formula & space group & case & method & field gradient Vzz at O [10²¹ V/m²] & asymmetry η of the gradient at O & quadrupole coupling of ¹⁷O [MHz] & frequency of ¹⁷O's highest NQR line [MHz] \\
\hline
Fe$_{4}$KO$_{12}$Pa$_{3}$ & Amm2 & element: O & r²SCAN+U & -3.81 & 0.12 & 2.36 & 0.7 \\